Computed values

HF adsorbed on Si-terminated Mo3Si(110) precovered with 8.9 F per nm², 1.35 nm² cell
functional: rev-vdW-DF2
remark: the surface itself rearranges
closest F(ads)–Mo(surf) contact: 2.25 Å
r(F–H) within the adsorbate: 0.99 Å